First-principles data

| Crystal | Space group | Functional | Remark | Alloy formation energy referenced to the Fm-3m phases of lead and aluminum [meV/atom] |
|---|---|---|---|---|
| AlPb3 | Pm-3m, no. 221 | rSCAN | doubtful: the cell and its end members may not have kept one structure | 215.9 |